First-principles data

[r²SCAN] rhombohedral PbSnPt6 (R-3m), 2 + 2 superlattice: V/N = 16.8 A^3/atom
[MACE-MPA-0 (machine-learned potential)] Fe6ScAlN (P4mm), 1 + 1 superlattice (remark: doubtful: it relaxed to a cell whose proportions differ from the given one's by over 8%): V/N = 11.5 A^3/atom
[GGA-PBEsol] Y2SeSF2 (P2/c), 2 + 2 superlattice: ΔH_f = -2.91 eV/atom
[r²SCAN] trigonal Ru3Ir3Nb2 (P-3m1), 2 + 2 superlattice: crystal density = 15.08 g/cm3, mean distance to the closest neighbouring atom = 2.712 Å, unit cell dimension a = 5.529 Å, lattice parameter c = 8.864 Å, average distance between Ru and its 12 nearest neighbours = 2.739 Å, average distance between Ir and its 12 nearest neighbours = 2.753 Å
[r²SCAN] Sc2SeSF2 (P21/m), 4 + 4 superlattice: ΔH_f = -2.94 eV/atom
[PET-OMat-S (machine-learned potential)] monoclinic Hg4Mg2S4TeSe (Cm): θ_D from the mean sound velocity = 174.6 K
[GGA-PBEsol] rhombohedral PtV4 (R-3m): average DOS within approximately ±0.4 eV of the Fermi level = 1.115 states/eV per atom
[MACE-MPA-0 (machine-learned potential)] Mo2B3 (Cmcm): Hill shear modulus = 190.1 GPa, modulus of elasticity (Hill average) = 478.9 GPa, highest zone-center phonon frequency of the computed cell = 776.6 cm^-1, Poisson's ratio (Voigt–Reuss–Hill average) = 0.260, polycrystalline longitudinal elastic wave velocity v_l = 8.607 km/s, aggregate shear-wave velocity V_S = 4.903 km/s